{"formula": "HfZr3Pd2", "sg": "P4mm", "xc": "WC", "density of states within about 0.2 eV of the Fermi level [states/eV per atom]": 0.710}
{"formula": "Sn3C2Si3", "sg": "P3m1", "xc": "r2SCAN+rVV10", "volume [Å³ per atom]": 18.1}
{"formula": "GaAl6As5Bi2", "sg": "R3m", "xc": "r²SCAN", "theoretical band gap [eV]": 0.00}
{"formula": "Rh2AgZn3", "sg": "Cmmm", "xc": "r²SCAN", "lowest optical phonon at the zone centre (negative if imaginary) [cm⁻¹]": 82.29}
{"formula": "Ba2AlInO5", "sg": "Fmm2", "xc": "GGA-PBEsol", "energy of formation [eV per atom]": -2.47}
{"formula": "AuGaI4", "sg": "I-4", "xc": "r²SCAN", "theoretical smallest direct gap [eV]": 2.263}
{"formula": "HfTiTe4", "sg": "P2/m", "case": "at 6 GPa", "xc": "HISS+SOC", "theoretical band gap [eV]": 0.00}
{"formula": "Mg2MnHgTe4", "sg": "P3m1", "xc": "TASK", "remark": "not the ground state", "theoretical band gap [eV]": 1.23}
{"formula": "high-temperature hexagonal barium aluminate", "case": "-1.5% uniaxial strain along [0001]", "xc": "HSE06+BSE", "refractive index at 589 nm with excitons": 1.793, "experiment": "unstrained BaAl2O4 (P63): refractive index = 1.683 (at 589 nm)"}
{"formula": "Ag2In", "sg": "Fd-3m", "xc": "HISS", "theoretical band gap [eV]": 0.00}
{"formula": "BaAu3Ge", "sg": "I4mm", "xc": "optB88-vdW", "remark": "doubtful: it includes the strain energy of another functional's geometry", "energy of formation [eV per atom]": -0.54}
{"formula": "Ba2ZnAu", "sg": "P3m1", "xc": "GGA-PBEsol", "bulk modulus [GPa]": 16}
{"formula": "Rb3K2AgO2Te", "sg": "P-4m2", "xc": "AM05", "volume [Å³ per atom]": 32.7}
{"formula": "WMoTiC3", "sg": "P-6", "xc": "rev-vdW-DF2", "theoretical band gap [eV]": 0.00}
{"formula": "WAlO4", "sg": "Cmmm", "xc": "HSE03", "lowest optical phonon at the zone centre (negative if imaginary) [cm⁻¹]": 168.2}
{"formula": "Co2NiGe2", "sg": "R3m", "case": "+1.6% uniaxial strain along [11-20]", "xc": "MS-PBEl", "density of states within about 0.2 eV of the Fermi level [states/eV per atom]": 0.523}
{"formula": "Ti2RhAl5", "sg": "Cmmm", "xc": "r²SCAN", "volume [Å³ per atom]": 15.0}
{"formula": "BSi2Bi", "sg": "I-42d", "xc": "MS2", "density of states within about 0.2 eV of the Fermi level [states/eV per atom]": 0.109}
{"formula": "Ta3Se2", "sg": "I4/mmm", "xc": "rVV10", "volume [Å³ per atom]": 20.2}
{"formula": "gallium arsenate", "sg": "C2221", "xc": "GGA-PBEsol", "bulk modulus [GPa]": 16}
{"formula": "BaCaZnSb2", "sg": "Cmc21", "xc": "r²SCAN", "energy of formation [eV per atom]": -1.04}
{"formula": "AuAl", "sg": "P4/nmm", "xc": "WC", "density of states within about 0.4 eV of the Fermi level [states/eV per atom]": 0.276}
{"formula": "Cd3HgBi4As4", "sg": "P3m1", "xc": "r²SCAN", "density of states within about 0.4 eV of the Fermi level [states/eV per atom]": 0.354, "highest zone-centre vibration of the computed cell [cm⁻¹]": 155.8, "energy of mixing from HgBiAs and CdBiAs in the P3m1 structure [meV/atom]": 4.314}
{"formula": "Hf2PtNiGe2", "sg": "R3m", "case": "on the lattice of Ti2PtNiGe2", "xc": "LDA", "theoretical smallest direct gap [eV]": 1.302}